First-principles data

HISS predicts that an O vacancy near the interface of Al2O3 on Al0.25Ga0.75N(0001) (1.1 Å into the amorphous Al2O3 from interface 1, the Ga face, (0001), of Al0.25Ga0.75N against Al2O3, at a site bonded to 2 Al + 1 Ga) (remark: one site in one model; a metastable level in HSE06; a lower structure may be missing; the same calculation in HSE06 missed its lab check) has an E<sub>t</sub> − E<sub>v</sub> (+2/+1), Al<sub>0.25</sub>Ga<sub>0.75</sub>N of 3.14 eV.
DFT (r2SCAN) gives interstitial hydrogen near the interfaces of Si<sub>3</sub>N<sub>4</sub> with the two polar faces of Al<sub>0.25</sub>Ga<sub>0.75</sub>N (1.7 Å into the amorphous Si3N4 from interface 1, the metal face, (0001), of Al0.25Ga0.75N against Si3N4, bonded to 1 N at charge +1, bonded to 1 Ga at charge -1) (remark: one site in one model; one charge is only metastable; the defect moves or rebonds away from this site; the H stays a proton, with its electrons on the stack's own atoms; the same calculation in HSE06 missed its lab check) an E<sub>t</sub> − E<sub>v</sub> (+1/0), Al<sub>0.25</sub>Ga<sub>0.75</sub>N of 2.91 eV.